| compound | case | functional | remark | intrinsic activation energy (adsorbed state to transition state) [eV] | transition state energy ETS referenced to the non-interacting reactants [eV] | reverse barrier height measured from the adsorbed product state [eV] | largest energy rise from any state to any later state along the reaction coordinate, including product desorption [eV] |
|---|---|---|---|---|---|---|---|
| α-cristobalite SiO2(101) with a single-silanol density of 4.9 nm⁻² | reaction O-Ti(C5Me5)(OMe)2* + H2O → O-Ti(C5Me5)(OH)(OMe)* + MeOH (co-reactant's ligand exchange; following O-H* + Ti(C5Me5)(OMe)3 → O-Ti(C5Me5)(OMe)2* + MeOH; the grafted Ti is bonded to one O of the surface), 1.63 nm² cell | RPBE//r2SCAN+rVV10 | r2SCAN+rVV10 missed its lab check on barriers | 1.05 | 0.76 | 0.07 | 1.05 |